Computed values

We ran r2SCAN on gallium arsenide (space group F-43m) (pure shear stress on the (110) plane in the [1-10] direction) and found that its strain energy (at 1.4% shear strain) is 0.5 meV/atom, its strain energy (at 3.5% shear strain) is 2.9 meV/atom, its strain energy (at 7% shear strain) is 11.6 meV/atom, its strain energy (at 10.5% shear strain) is 25.9 meV/atom, its strain energy (at 14% shear strain) is 45.4 meV/atom and its strain energy (at 17.5% shear strain) is 69.8 meV/atom.